Computed values

Calculations on an O atom (bonded to 1 In, 1 Ga and 1 Zn at 1.83 to 2.06 Å) in amorphous In-Ga-Zn oxide (In:Ga:Zn = 4:1:1) (defect-free, quenched sample 7) with r2SCAN with semicore states (remark: such values missed their lab check; a learned potential made the glass) yield a ¹⁷O QCC (C_Q) of 5.22 MHz.

Calculations on the band of the O-H stretch of weakly hydrogen-bonded OH bonded to Si (4 modes per cell) at the reacting site before the step O-MoOCl3* + NH3 → O-MoOCl2(NH2)* + HCl (earlier: MoOCl4 binds at O-H and loses Cl as HCl) on α-cristobalite SiO2(101) surface with 4.9 single silanol groups per nm² (cell area 1.6 nm²) with DFT (PBEsol) (remark: not checked against measurements; rough, from few k-points) yield an infrared intensity per cell, sum of the two in-plane polarizations of 1200 km/mol.

Calculations on the reaction Si2Cl6* → 2 SiCl3* on Si-terminated C54-TiSi2(111) precovered with 3.3 (Cp) per nm² (surface cell area 1.82 nm²) with harmonic transition-state theory on r2SCAN+rVV10//rev-vdW-DF2 (remark: the same calculation in rev-vdW-DF2 missed its lab check on clean surfaces' barriers; only an estimate, as no saddle converged; may be too fast, as any rise to the separated fragments isn't counted) yield a 200 °C forward rate constant, log10(k/s⁻¹) of -12.9, a 300 °C forward rate constant, log10(k/s⁻¹) of -8.1, a 400 °C forward rate constant, log10(k/s⁻¹) of -4.7 and a log10 of the reactive uptake coefficient at 300 °C, excluding site blocking by the layer of -20.4.

Calculations on a Hf atom (bonded to 4 N, and to 2 N of the surface) of intact adsorbed Hf(NEtMe)4 on pristine AlN(10-10) (areal coverage of 0.59 per square nanometer) with PBEsol ΔSCF on r2SCAN+rVV10 geometries (remark: its lab check passed, but had no case like this; partly dissociated, with a bond stretched by over 18%; its calibration, in a metal, may not carry over; at best metastable, as a reacted form is lower; less sure for a transition metal in a compound) yield an E_B(Hf 4f7/2) (adsorbate-free surface E_vac = 0, calibrated to one experimental line) of 21.31 eV.

With r2SCAN meta-GGA, we obtain for a Zn atom (bonded to 4 O; 3.99 Å from the defect) at an O vacancy (charge +2; the missing O was bonded to 1 Ga and 3 Zn; nearest metals Zn at 2.3 Å, Zn at 2.4 Å, Zn at 2.5 Å, Ga at 3.1 Å and Zn at 3.4 Å) in amorphous Ga-Zn oxide (Ga:Zn = 1:5) (remark: not checked against measurements; a learned potential made the glass; includes a lasting rearrangement of the glass; without the cell's charged background, about 0.2 eV higher per unit of positive charge; with the core hole its sign may differ) an initial-state Zn 1s core-level shift (CLS) from the mean Zn binding energy in the defect-free film of -0.51 eV and a defect-induced initial-state shift in the Zn 1s binding energy of the same atom of 0.12 eV.

Calculations on W on Hf's site next to interstitial H in HfZrO4 (Pc) (polar orthorhombic phase, Hf and Zr in alternate (001) planes, charge 0, spin 1/2, about C1 symmetry, nucleus: Hf with 7 O at 2.04 to 2.28 Å, 3.82 Å from the atom with the most spin) with PBEsol on HSE06 geometries yield a Voronoi spin population of the atom of 0.005 electrons.

Calculations on a Cl atom (bonded to Mo; one of 3 alike) of intact adsorbed MoOCl4 on O(2×1)/Mo(110) with threefold-hollow adsorption at θ_O = 0.5 (areal coverage of 0.89 per square nanometer) with PBEsol ΔSCF on r2SCAN+rVV10 geometries (remark: its lab check passed, but had no case like this; partly dissociated, with a bond stretched by over 18%; at best metastable, as a reacted form is lower) yield a BE(Cl 2p3/2) relative to the Fermi edge with single-line experimental calibration of 197.81 eV.

Calculations on SiH4 adsorbed on Si-terminated tetragonal MoSi2(112) precovered with 3.6 (Cp) per nm² (surface cell area 1.65 nm²) with rev-vdW-DF2 (remark: the search may have missed a lower arrangement of the layer) yield a net atoms-in-molecules (AIM) charge of the adsorbate of 0.00 e, an adsorption-induced work function change of 0.00 eV and an ω_max of the adsorbate (harmonic) of 2188 1/cm.

With r2SCAN on r2SCAN+rVV10 geometries, we obtain for a B atom (bonded to 3 F, and to O of the surface) of intact adsorbed BF3 on pristine anatase TiO2(101) (areal coverage of 0.86 per square nanometer) a ground-state QTAIM charge of B of 2.46 e, a net Bader charge of the core-ionized boron atom, core-hole charge included of 2.31 e and an adsorbate Bader electron gain in the core-hole state (overstates charge transfer) of 0.45.

With ωB97M-V/SMD//B3LYP-D4, we obtain for the aqueous-phase oxidation by the ClO⁻ anion of the Si-Si bond in Si(OH)F-Si on a silicon (100) surface modeled by an edge of a ten-atom silicon cage with H termination (3 additional explicit water molecules, 1 M etchant, stepwise oxidation) (remark: this method missed its lab check; no saddle was found, so a constrained structure stands in for it) a ΔG_TS1 relative to the sum of the isolated reactants (Si–O bond making, T = 25 °C) of 21.6 kJ/mol.

Calculations on Co on La's site in hexagonal La2O3 (P-3m1) with HSE06 hybrid DFT yield a shortest Co–O bond length, q = -3 of 1.96 Å and a Δr(Co) from the lattice site, q = -3 of 1.26 Å.

With G0W0@ωB97X-D3(BJ)//ωB97X-D3(BJ), we obtain for gaseous Pt(C2H4)(CO)3 (name: tricarbonyl(ethylene)platinum) (remark: not checked against measurements) an IE of occupied level 7, numbered from the top with degenerate levels merged of 15.9 eV, an IE of occupied level 8, numbered from the top with degenerate levels merged of 16.6 eV, an IE of occupied level 9, numbered from the top with degenerate levels merged of 16.7 eV, an IE of occupied level 10, numbered from the top with degenerate levels merged of 19.0 eV, an IE of occupied level 11, numbered from the top with degenerate levels merged of 19.2 eV and an IE of occupied level 12, numbered from the top with degenerate levels merged of 20.0 eV.